Computed values

The etch step (*O)2SiF2 + COF2(g) → (*O)SiF3 + *OCOF (COF2 breaking the Si-O back bond; once the site has reacted with 1 HF) on amorphous SiO2 with 4.1 F per nm² (at the Si that starts bonded to F at 1.56, F at 1.57, O at 1.60 and O at 1.60 Å, whose 1.60 Å bond breaks, 1.45 nm² cell) was studied in HSE06-D3(BJ)//r2SCAN+rVV10 with a ωB97M-V cluster correction (remark: r2SCAN+rVV10 missed its lab check on barriers; one patch of a glass that a learned potential made; one site of one small amorphous model; the surface is metastable, as it has a lower form), where its activation energy from the adsorbed state equals 2.08 eV, its transition-state energy relative to the separated reactants equals 1.71 eV, its reverse barrier equals 2.25 eV and its overall Ea (max. rise from any state to a later state) equals 2.08 eV. Within r2SCAN, substitutional Mg on the Si site at the Si-core vacancy-type Frank partial in hexagonal SiC [P63mc, #186] (4H, 1/4[0001] Burgers vector, ⟨11-20⟩ line, (0001) fault, lowest core configuration found, one defect per 12.3 Å of dislocation line) is found to have a nearest-neighbour distance of Mg in the bulk, charge state -2 of 2.08 Å and a net charge on the magnesium atom from Löwdin population analysis, for the bulk defect with total charge -2 of 1.58 e. The reaction C2H5* + H* → C2H6(g) (recombinative desorption) at two bonded surface atoms (In-C2H5 and P-H) on otherwise clean InP(110) (1.47 nm² cell) was studied in ωB97M-V//r2SCAN+rVV10 (remark: r2SCAN+rVV10 missed its lab check on barriers; a higher saddle may lie on the way), where its activation energy Ea equals 1.97 eV and its reverse barrier height with respect to the products in their adsorbed state equals 2.35 eV. A Cl atom (bonded to Si and Co of the surface) of reacted MoOCl4 (split into Cl2MoO (on Co and Si), Cl (on Si) and Cl (on Co and Si)) on clean CoSi2(111) surface with Si–Co–Si trilayer termination (0.91 nm⁻² coverage) was studied in r2SCAN+rVV10 (remark: other products may be lower), where its chlorine–silicon bond distance to the surface equals 2.14 Å, its chlorine–cobalt bond distance to the surface equals 2.42 Å and its z coordinate relative to the highest non-hydrogen atom of the slab without adsorbate equals 1.7 Å.